Calculated properties

We ran r2SCAN on rhombohedral AlCo3FeGaScTi (R3m) and found that its largest atomic moment is 2.15 μB, its magnetisation is 0.00 T, its size of the spin polarisation at Fermi level is 0.00 % and its lead of parallel spins over the best other order is -8 meV per magnetic atom.
We ran r2SCAN+rVV10 on YSbSe4 (Pnma) and found that its formation energy is -1.04 eV/atom.
When monoclinic HfO6V4 (C2) is calculated with r2SCAN+U, the volume is 11.0 Å³/atom.
We ran HSE06 on orthorhombic GdO3Ru (Cmcm) and found that its theoretical least direct gap is 2.23 eV.
We ran r2SCAN+U on CoMn2O5 (P-1) and found that its formation energy is -1.72 eV/atom.
When Mn2Ga3Si2 (I4/mmm) is calculated with r2SCAN, the magnetic moment is 0.00 μB/atom.
When monoclinic Mn3P3Sc (P21/m) is calculated with r2SCAN+rVV10, the formation energy is -0.80 eV/atom.
We ran r2SCAN on tetragonal Al2Fe5Os (P-4m2) and found that its volume is 12.4 Å³/atom.